Calculated properties

With TM, we obtain for the (100) facet of Au6 Hf1 Pd2 (No. 12) (11.7 Å thick layer) (remark: doubtful: it includes the strain energy of another functional's geometry) a surface energy per unit area of 1.46 J/m^2.
With vdW-DF3-opt2, we obtain for the (100) surface of LaRh2P2 (P4/nmm) (6.2 Å film) (remark: doubtful: it includes the strain energy of another functional's geometry) a surface energy per unit area of 1.43 J/m^2.
With r2SCAN, we obtain for the Zn_{V} defect in L10 VIr (No. 123) (1 in every 16 substituted) a substitution energy of 0.67 eV.
Calculations on CaScAuTe3 (P21/m) with PBEsol yield a VRH shear modulus G of 22.76 GPa, a Young's modulus (Voigt–Reuss–Hill average) of 58.27 GPa, a Voigt-Reuss-Hill Poisson ratio ν_VRH of 0.280, a v_L (polycrystal) of 3.261 km/s, a transverse acoustic velocity v_T in polycrystalline form of 1.803 km/s and a Debye temperature from elastic constants of 201.2 K.